DFT results

compound & symmetry & system & theory & remark & result \\
\hline
TlHF₂ & - & (100)-cut slab, about 9 Å thick, orientation given in the ordered crystal's axes, with bromine in place of the outermost fluorine & GGA-PBEsol & - & electron affinity 4.66 eV \\
CaRu₂Ga₃ & Cmcm, no. 63 & (1 1 0) surface, 12.1-Å-thick slab & r2SCAN+SOC & - & work function 3.84 eV \\
Ti3Pt & Pm-3n & Co substituting for Pt, 1 in 8 & HSEsol & - & density of states within about 0.4 eV of the Fermi level 0.860 states/eV per atom \\
HfNi₄Si₂ & P4₂/mnm, no. 136 & - & AM05 & - & density of states within about 0.4 eV of the Fermi level 0.749 states/eV per atom \\
ordered Hf₂Se₀.₅S₀.₅ & P-6m2, no. 187 & - & MS1 & - & density of states within about 0.4 eV of the Fermi level 0.437 states/eV per atom \\
BaY₂Ag₃ & P4/mmm, no. 123 & - & PET-OMat-S (machine-learned potential) & - & formation energy -0.29 eV per atom \\
CoNi3Cu3 & Imm2 & - & OFR2 & doubtful: it includes the strain energy of another functional's geometry & formation energy 0.06 eV per atom \\
ordered Rh₅Si₀.₅Ge₂.₅ & Pm, no. 6 & - & r²SCAN & - & density of states within about 0.4 eV of the Fermi level 0.497 states/eV per atom; energy of mixing from Rh5Si3 and Rh5Ge3 in the Pbam structure 5.154 meV/atom \\